Simulation summary

amorphous SiO2 with 4.1 OH/nm², HfCl4 adsorbed on a full inhibitor layer of (dimethylamino)trimethylsilane (bound by SiMe3(NMe2) + H* → SiC3H9* + C2H7N; 2.8 per nm²), less one molecule per cell,, 1.45 nm² cell by r2SCAN+rVV10 (remark: one patch of a glass that a learned potential made; the slab has a lower form) → nearest-neighbor distance from the molecule's Hf to surface O 2.35 Å, precursor Hf height above the top non-hydrogen atom of the undisturbed layer -0.4 Å, q_Bader of the adsorbed molecule -0.06 e